At the r²SCAN+D3(BJ)-ATM level, a V_P^{0} center (site 3 of 4) in indium aluminum phosphide (InAl2P3) in R3, no. 146 (supercell size: 48 atoms) shows a total spin magnetic moment of the cell of 1 μB and a maximum site-projected spin moment of 0.080 μB.
According to LDA, HgZn3S3Se in P3m1 (remark: doubtful: it includes the strain energy of another functional's geometry) has an enthalpy of formation of -0.7 eV/atom.
At the r2SCAN level, a Rh_Sn^{0} center in Sc5Rh4Sn intermetallic in P4/mmm, no. 123 (supercell size: 40 atoms) shows an average outward relaxation of the first-neighbor shell around the defect of -0.067 Å and a displacement d_max of the most displaced host atom of 0.117 Å.
According to PBEsol, Mn substituting for Ti in TiCoSi in P-62m (11.1% Mn) has a unit cell dimension a of 5.952 Å, a c-axis length of 3.654 Å, a mean distance between the dopant and its 15 nearest neighbours of 2.756 Å and a ΔV/V (per-atom volumes) of -1.174 %.
According to TASK, the (111) surface of Rb2ReI6 in Fm-3m (13.0 Å film) (remark: not the ground state) has an ionization energy of 5.9 eV.
At the r2SCAN level, an In_Ge center (next to 3 Ir and 6 Mg) in magnesium iridium germanide (MgIrGe) in P-62m, no. 189 (site fraction 1/9) shows a ΔE_sub of 1.1 eV.
According to HSE06, a film with its surfaces parallel to the (100) planes of RuRh3 intermetallic (thickness ≈ 8 Å, Co substituted for the outermost Ru) (remark: doubtful) has a work function φ of 4.6 eV.
At the r2SCAN level, Bi substituting for Si in Cu2SiS3 in Cmc21 (1 in 6) shows a unit cell dimension a of 10.97 Å, a b of 6.378 Å, a c-axis length of 6.206 Å, a mean distance between the dopant and its 4 nearest neighbours of 2.619 Å and a ΔV/V (per-atom volumes) of 3.635 %.
At the HSE06 level, a C_N center in barium gold nitride (Ba8AuN2) in P-1, no. 2 (site fraction 1/6) shows a DOS near EF (about ±0.4 eV) of 0.704 states/eV per atom.
At the r2SCAN level, a V_Ca^{0} center (9-fold site) in Ca5Cu2In intermetallic in Fmmm, no. 69 (supercell size: 32 atoms) shows an average outward relaxation of the first-neighbor shell around the defect of -0.074 Å and a displacement d_max of the most displaced host atom of 0.395 Å.
At the r2SCAN level, a V_Pd^{0} center (site 1 of 4) in chromium palladium antimonide (Cr2Pd9Sb) in P4/mmm, no. 123 (supercell size: 24 atoms) shows an average outward relaxation of the first-neighbor shell around the defect of -0.046 Å and a displacement d_max of the most displaced host atom of 0.080 Å.
At the SevenNet-0 (machine-learned potential) level, Ba8ZnHg3As2P6 in P1 (remark: doubtful: it relaxed to a cell whose proportions differ from the given one's by over 8%) shows a S-wave velocity of the polycrystalline material of 1.626 km s⁻¹ and a Debye characteristic temperature from elastic data of 169.6 K.
According to LDA, a V_In^{0} center (site 2 of 4) in CaY2In9 intermetallic in P4/mmm, no. 123 (supercell size: 24 atoms) (remark: doubtful) has a DOS near EF (about ±0.4 eV) of 0.508 states/eV per atom.
At the LDA level, Al2AsP in P4/mmm, no. 123 (remark: doubtful) shows a DOS near EF (about ±0.4 eV) of 0.367 states/eV per atom.
At the r2SCAN level, Ru4RhAl5 intermetallic in P4/m, no. 83 shows an enthalpy of formation of -0.8 eV/atom.
According to PBEsol, a V_S^{0} center (site 2 of 2) in barium hafnium sulfide (BaHf4S8) in R-3m, no. 166 (pure-element reservoirs, 26-atom supercell) has a formation energy E_f of 4.2 eV.
According to r2SCAN, Ba4AuPSeS in Pm has a directional harmonic mean hole mass ⟨1/mh*⟩⁻¹ of 0.716 mₑ.
At the PBEsol+D3(BJ) level, a sheet of Sn2S3Se in P-1 (2 layers) shows an electron affinity χ of 5.3 eV.
According to TM, Mg2YSnN in P4/mmm has a DOS near EF (about ±0.4 eV) of 0.099 states/eV per atom.
At the HSE06+D3(BJ) level, P substituting for S in NbWSSe3 in Pmn21 (1 in 4) shows a DOS near EF (about ±0.4 eV) of 0.290 states/eV per atom.
According to HSEsol, a (001) slab of zirconium nickel germanide (ZrNiGe) in P4/nmm, no. 129 (slab thickness = 12.8 Å) has a work function φ of 3.2 eV.
According to OFR2, an In_Zn center (site 4 of 5) in mercury zinc sulfide (Hg3Zn5S8) in Pm, no. 6 (site fraction 1/10) has a theoretical largest energy gap near the Fermi level of 0.626 eV and a theoretical HOMO-LUMO gap of 0.000 eV.
According to r2SCAN, a Ga_C center in B6C in R-3m, no. 166 (site fraction 1/8) has a ΔE_sub of 0.8 eV.
According to r²SCAN-L, A15 trimolybdenum silicide has an enthalpy of formation of -0.3 eV/atom. Measurements on Mo3Si (Pm-3n) find a formation enthalpy of -27.82 kcal/mol (298 K).